| compound | system | theory | remark | result |
|---|---|---|---|---|
| a bilayer of α-In2Se3-type In2S3 (fourfold side up) on α-In2Se3-type In2S3 (fourfold side down) sliding from AbBcA BaCcB to AbBcA CbAaC stacking | at -4% biaxial strain, sites lettered from the bottom, anions in capitals | LDA | not checked against measurements; a layer's own planes slip at some shifts, so it may keep its form only by symmetry; the LDA lacks long-range dispersion | energy per unit area required to separate the layers 9.46 meV Å⁻² |
| bilayer of α-In2Se3-type Ga2Te3 (fourfold side down) sliding from AbBcA BcCaB to AbBcA CaAbC stacking | sites lettered from the bottom, anions in capitals | LDA | not checked against measurements; rough, as the gap is nearly or fully closed; a layer's own planes slip at some shifts, so it may keep its form only by symmetry; the LDA lacks long-range dispersion | interlayer binding energy (in AbBcA BcCaB stacking) 15.09 meV/Å² |